α-cristobalite SiO2(101) with 4.9 single silanols per nm², band of the C-C stretch of CH bonded to two C and Ru (mixed with the bend of CH bonded to two C and Ru; scissor of CH2 bonded to C and Ru; one mode per cell) at the reacting site after the step O-H* + Ru(EtCp)(dmpd) → O-Ru(dmpd)* + EtCpH (dmpd = 2,4-dimethylpentadienyl), 1.6 nm² cell by rev-vdW-DF2 (remark: not checked against measurements; the product may have lower forms) → per-cell infrared absorption intensity for light polarized normal to the surface 0.1 km/mol
β-Si3N4(10-10) with 4.5 NH2 and 4.5 NH per nm², band of the antisymmetric C-H stretch of CH3 bonded to Si (6 modes per cell) at the reacting site after the step N-H* + SiMe3(NMe2) → N-SiMe3* + HNMe2, 1.3 nm² cell by DFT-PBEsol (remark: not checked against measurements; the product may have lower forms; rough, from few k-points) → integrated IR absorption intensity per cell, summed over both in-plane polarisations 49 km/mol
bare Ir(111), band of the antisymmetric deformation of CH3 bonded to Al and Ir (the higher in wavenumber of 2 such; one mode per cell) at the reacting site before the step Cl* + AlMe2* → AlMe2Cl (earlier: AlMe2Cl monomer dissociates at its bond to Cl), 1.0 nm² cell by r2SCAN+rVV10 (remark: not checked against measurements) → per-cell infrared absorption intensity for light polarized normal to the surface 0.1 km/mol
amorphous InGaZnO4 with 6.9 OH per nm², band of the Ga-O stretch of OH bonded to Ga (mixed with the bend of OH bonded to two Zn; the lower in wavenumber of 2 such; 2 modes per cell) at the reacting site before the step O-H* + WF6 → O-WF5* + HF, 1.2 nm² cell by DFT-PBEsol (remark: not checked against measurements; one small patch, and a learned potential made the glass; rough, from few k-points) → integrated IR absorption intensity per cell, summed over both in-plane polarisations 43 km/mol